[SCAN] trigonal NbMoS2Se2 (space group P3m1), tungsten-on-molybdenum substitution, substituted fraction x = 1/4 (remark: doubtful): near-Fermi-level density of states (DOS, window half-width ≈ 0.4 eV) = 0.367 states/eV per atom
[DFT (PBE)] cubic Al-In compound AlIn3 (space group Pm-3m) (remark: doubtful): near-Fermi-level density of states (DOS, window half-width ≈ 0.4 eV) = 0.499 states/eV per atom
[DFT (PBE)] tetragonal Al2PN (space group P-4m2) (remark: doubtful): near-Fermi-level density of states (DOS, window half-width ≈ 0.4 eV) = 0.088 states/eV per atom
[r2SCAN meta-GGA] Hf2Nb3WN6 (space group P3m1), Ta substituting for Nb (site 1 of 3), 8.33% Ta: near-Fermi-level density of states (DOS, window half-width ≈ 0.4 eV) = 0.295 states/eV per atom
[GFN1-xTB (tight binding)] diamond-cubic Ge, phosphorus substitutional, substituted fraction x = 1/32: near-Fermi-level density of states (DOS, window half-width ≈ 0.4 eV) = 0.128 states/eV per atom
[DFT (PBE)] HfZr2N3 (space group P2/m): near-Fermi-level density of states (DOS, window half-width ≈ 0.4 eV) = 0.321 states/eV per atom
[GFN1-xTB (tight binding)] monoclinic TaSi3C4 (space group Cm), neutral silicon vacancy defect (site 3 of 3), periodic cell with 24 atoms (remark: doubtful: a label or description may not fit the structure that was computed): near-Fermi-level density of states (DOS, window half-width ≈ 0.4 eV) = 0.491 states/eV per atom
[rev-vdW-DF2] monoclinic In3GaGeTe5 (space group C2): near-Fermi-level density of states (DOS, window half-width ≈ 0.4 eV) = 0.401 states/eV per atom
[DFT-LDA] CsTlI2Br (space group P4/mmm): near-Fermi-level density of states (DOS, window half-width ≈ 0.4 eV) = 0.199 states/eV per atom
[r2SCAN meta-GGA] Ni2Si (space group Pnma), Au substituting for Ni (site 2 of 2), 6.25% Au: near-Fermi-level density of states (DOS, window half-width ≈ 0.4 eV) = 0.398 states/eV per atom
[SCAN] tetragonal copper oxide CuO (space group P42/mmc), nitrogen-on-oxygen substitution, substituted fraction x = 1/16: near-Fermi-level density of states (DOS, window half-width ≈ 0.4 eV) = 0.527 states/eV per atom
[DFT (PBEsol)] W2Ni3Si (space group P63/mmc): near-Fermi-level density of states (DOS, window half-width ≈ 0.4 eV) = 0.942 states/eV per atom
[DFT (PBE)] rhombohedral scandium sulfide ScS (space group R-3m), titanium-on-scandium substitution, 6.25% Ti doping, +3% biaxial strain in the (111) plane: near-Fermi-level density of states (DOS, window half-width ≈ 0.4 eV) = 0.617 states/eV per atom
[r2SCAN meta-GGA] tetragonal barium strontium niobium oxide BaSrNb2O6 (space group P4/mmm): near-Fermi-level density of states (DOS, window half-width ≈ 0.4 eV) = 0.248 states/eV per atom
[DFT (PBE)] monoclinic tin germanide SnGe (space group P21/m), neutral germanium vacancy defect (next to 4 Sn), periodic cell with 24 atoms: near-Fermi-level density of states (DOS, window half-width ≈ 0.4 eV) = 0.260 states/eV per atom
[r2SCAN meta-GGA] orthorhombic Zr2NbCN2 (space group Imm2): near-Fermi-level density of states (DOS, window half-width ≈ 0.4 eV) = 0.318 states/eV per atom